DFT results

crystal  space group  case  theory  result
C4H7BrINTe2  Cc  +2% uniaxial strain along [001], other dimensions held  r2SCAN  elastic strain energy 0.265 meV per atom; uniaxial stress (tension positive) 0.259 GPa
WMn2InB4  Pmmm  -  PBEsol  mean atomic volume 9.8 Å3/atom